DFT results

MgO, P incorporated on the O sublattice (P_O), charge +2, spin 1/2, about C2 symmetry, nucleus: Mg with 5 O at 1.93 to 2.18 Å and 1 P at 2.41 Å, 2.41 Å from the atom with the most spin, mean of 2 alike by DD-PBE0 on HSE06 geometries (remark: this charge is never the stable one) → ²⁵Mg nuclear quadrupole coupling constant -3.77 MHz, net unpaired spin inside the atomic Voronoi polyhedron 0.070 electrons